First-principles data

Task: estimate the r2SCAN+rVV10 result for the ScAlN₂(010) [wurtzite (10-10)]/SrY₂O₄(001) interface.
Answer: work of separation W_sep 1.94 J/m^2, shortest nearest-neighbour distance across the interface 2.08 Å and interface dipole potential 0.421 eV

Q: What does r2SCAN+rVV10 give for Fm-3m TaN(100) on P63mc CdS(11-20)?
A: The shortest nearest-neighbour distance across the interface is 2.56 Å and the interface dipole potential is -1.52 eV.

Task: estimate the HSE06 with r2SCAN's spin-orbit shift result for an InOBr/Bi₂Te₂Se heterobilayer.
Answer: calculated Eg(InOBr) 3.65 eV

Q: What does r²SCAN give for tetragonal ZrZn₂Sn (space group P4₂/mmc)?
A: The formation enthalpy is -0.36 eV/atom.